Computed values

r2SCAN run on NiTi2 in I4/mcm, tetragonal finished: nearest-neighbour Ni–Ni distance = 2.48 angstrom, shortest Ti–Ni bond length = 2.57 angstrom
r2SCAN run on CoNi2Cu2 in P-3m1 finished: shortest Co–Ni bond length = 2.46 angstrom, nearest-neighbour Cu–Cu distance = 2.48 angstrom
r²SCAN+U run on VHfCa2O6 in C2/m, monoclinic finished: shortest V–O bond length = 1.88 angstrom, shortest Hf–O bond length = 2.05 angstrom, shortest Ca–O bond length = 2.35 angstrom
r²SCAN+U run on Mg14ZnCoO16 in Pmmm finished: shortest Mg–O bond length = 2.08 angstrom, shortest Co–O bond length = 2.11 angstrom, shortest Zn–O bond length = 2.11 angstrom
r2SCAN run on InCuSr2 in Amm2, orthorhombic finished: shortest Cu–In bond length = 2.61 angstrom, shortest Sr–In bond length = 3.35 angstrom, shortest Sr–Cu bond length = 3.38 angstrom
r2SCAN run on IrCo2Ti3 in P4/mmm, tetragonal finished: shortest Ti–Co bond length = 2.57 angstrom, shortest Ti–Ir bond length = 2.68 angstrom
r²SCAN+rVV10 run on AgCaSeBr in R-3m, rhombohedral finished: shortest Ag–Se bond length = 2.74 angstrom, shortest Ca–Br bond length = 2.90 angstrom
r²SCAN+rVV10 run on OsHCl6 in P-1 finished: shortest H–Cl bond length = 1.56 angstrom, shortest Os–Cl bond length = 2.28 angstrom